Calculations on Sb substituting for Se in Co3Se4 (I41/amd) (1 in 16) with DFT (r2SCAN) yield a ΔE_sub of 1.00 eV.

Calculations on Ni4Co2La3 (No. 12) with DFT (r2SCAN) yield an a of 10.77 Å, a lattice parameter b of 3.972 Å, a unit cell dimension c of 8.029 Å, a ρ_calc of 7.524 g/cm^3, an average nearest-neighbor distance of 2.540 Å and a β (conventional cell) of 98.66 °.